Calculated properties

Compound & Space group & Method & Result \\
\hline
Cs$_4$UO$_2$(CO$_3$)$_3$ & C2/c & HSE06 hybrid DFT & theoretical least direct gap 4.18 eV; theoretical band gap with spin-orbit coupling 3.99 eV; theoretical least direct gap with spin-orbit coupling 3.99 eV \\
BiNiIn$_2$S$_6$ & P2$_1$/m & HSE06 hybrid DFT & theoretical least direct gap 1.15 eV; theoretical band gap with spin-orbit coupling 1.12 eV \\
CaMgGeCl6 & P42nm & r²SCAN+rVV10 & theoretical least direct gap 4.13 eV \\
Ba$_5$RhBr$_5$ & C2/m & r²SCAN+rVV10 & theoretical least direct gap 0.23 eV \\